Relaxed structures from a DFT study of perovskite SrZrO3 with 1 Mg for Sr in 8 formula units; stress-free

They can include metastable forms, forms that only their symmetry keeps from distorting, and reference structures, such as a clean host or a free molecule. Many lattices were held, and may come from another functional. Learned potentials proposed many of the starting structures, and made any amorphous part.

A crystal, started in the perovskite structure (MgSr7Zr8O24), relaxed in PBEsol with the lattice free:
{"group": "Pm", "cell": {"a": 8.143, "b": 8.152, "c": 8.167, "beta": 91.01}, "sites": [["Mg", "1b", 0.0475, 0.5, 0.9261], ["O", "1a", 0.2011, 0, 0.2199], ["O", "1a", 0.2814, 0, 0.8183], ["O", "1a", 0.6995, 0, 0.7312], ["O", "1a", 0.7545, 0, 0.3083], ["O", "1b", 0.2015, 0.5, 0.7205], ["O", "1b", 0.2776, 0.5, 0.2963], ["O", "1b", 0.7068, 0.5, 0.2282], ["O", "1b", 0.8286, 0.5, 0.8024], ["O", "2c", 0.19, 0.3086, 0.0045], ["O", "2c", 0.2825, 0.21, 0.5089], ["O", "2c", 0.4877, 0.2198, 0.22], ["O", "2c", 0.4967, 0.2997, 0.7967], ["O", "2c", 0.708, 0.2922, 0.514], ["O", "2c", 0.7724, 0.2004, 0.0112], ["O", "2c", 0.9914, 0.2687, 0.3139], ["O", "2c", 0.9979, 0.2018, 0.7267], ["Sr", "1a", 0.0039, 0, 0.9822], ["Sr", "1a", 0.005, 0, 0.4897], ["Sr", "1a", 0.5095, 0, 0.4843], ["Sr", "1a", 0.5244, 0, 0.0057], ["Sr", "1b", 0.4742, 0.5, 0.0276], ["Sr", "1b", 0.4836, 0.5, 0.5187], ["Sr", "1b", 0.9752, 0.5, 0.5102], ["Zr", "2c", 0.2362, 0.2524, 0.2518], ["Zr", "2c", 0.251, 0.2441, 0.7528], ["Zr", "2c", 0.746, 0.2529, 0.2552], ["Zr", "2c", 0.749, 0.2517, 0.7605]]}

A crystal, started in the perovskite structure (MgSr7Zr8O24), relaxed in r2SCAN+rVV10 with the lattice free:
{"group": "Pm", "cell": {"a": 8.16, "b": 8.175, "c": 8.181, "beta": 90.92}, "sites": [["Mg", "1b", 0.0478, 0.5, 0.9265], ["O", "1a", 0.205, 0, 0.2186], ["O", "1a", 0.2812, 0, 0.817], ["O", "1a", 0.7006, 0, 0.7313], ["O", "1a", 0.7532, 0, 0.3068], ["O", "1b", 0.2011, 0.5, 0.7216], ["O", "1b", 0.2747, 0.5, 0.2973], ["O", "1b", 0.7098, 0.5, 0.2284], ["O", "1b", 0.829, 0.5, 0.804], ["O", "2c", 0.1886, 0.3089, 0.0044], ["O", "2c", 0.2822, 0.2107, 0.509], ["O", "2c", 0.4878, 0.2228, 0.2195], ["O", "2c", 0.4966, 0.299, 0.7963], ["O", "2c", 0.7085, 0.2918, 0.514], ["O", "2c", 0.7721, 0.2009, 0.0111], ["O", "2c", 0.9915, 0.2668, 0.313], ["O", "2c", 0.9979, 0.2023, 0.7262], ["Sr", "1a", 0.0035, 0, 0.9839], ["Sr", "1a", 0.0039, 0, 0.4907], ["Sr", "1a", 0.5088, 0, 0.4859], ["Sr", "1a", 0.523, 0, 0.0066], ["Sr", "1b", 0.4763, 0.5, 0.0273], ["Sr", "1b", 0.4834, 0.5, 0.5182], ["Sr", "1b", 0.9765, 0.5, 0.509], ["Zr", "2c", 0.2361, 0.2527, 0.2517], ["Zr", "2c", 0.2505, 0.2444, 0.753], ["Zr", "2c", 0.7461, 0.253, 0.2553], ["Zr", "2c", 0.7493, 0.2518, 0.7609]]}

A crystal, started in the perovskite structure (MgSr7Zr8O24), relaxed in LDA with the lattice free:
{"group": "Pm", "cell": {"a": 8.076, "b": 8.085, "c": 8.097, "beta": 91.03}, "sites": [["Mg", "1b", 0.0474, 0.5, 0.9261], ["O", "1a", 0.1991, 0, 0.2199], ["O", "1a", 0.2816, 0, 0.8202], ["O", "1a", 0.6976, 0, 0.7303], ["O", "1a", 0.7559, 0, 0.3095], ["O", "1b", 0.2009, 0.5, 0.72], ["O", "1b", 0.28, 0.5, 0.296], ["O", "1b", 0.7054, 0.5, 0.2266], ["O", "1b", 0.8299, 0.5, 0.8023], ["O", "2c", 0.1888, 0.3092, 0.0042], ["O", "2c", 0.2841, 0.2093, 0.5086], ["O", "2c", 0.488, 0.218, 0.2188], ["O", "2c", 0.4968, 0.3011, 0.7979], ["O", "2c", 0.7066, 0.2934, 0.5135], ["O", "2c", 0.7736, 0.1987, 0.0109], ["O", "2c", 0.9917, 0.2697, 0.3162], ["O", "2c", 0.9979, 0.2008, 0.7254], ["Sr", "1a", 0.0046, 0, 0.9813], ["Sr", "1a", 0.0065, 0, 0.489], ["Sr", "1a", 0.51, 0, 0.4829], ["Sr", "1a", 0.5254, 0, 0.0049], ["Sr", "1b", 0.4727, 0.5, 0.0287], ["Sr", "1b", 0.4824, 0.5, 0.5207], ["Sr", "1b", 0.9738, 0.5, 0.5114], ["Zr", "2c", 0.2362, 0.2524, 0.2519], ["Zr", "2c", 0.2509, 0.2441, 0.7531], ["Zr", "2c", 0.7461, 0.253, 0.2553], ["Zr", "2c", 0.7487, 0.2518, 0.7605]]}
